Computed values

r2SCAN gives La2AsN (Imma, No. 74) an E − E(P4/mmm ordering) of -112.3 meV per atom.

r²SCAN-L gives NbRu4Al3 (Cmmm) (remark: doubtful: it includes the strain energy of another functional's geometry) an E − E(P4/mmm ordering) of 9.972 meV per atom.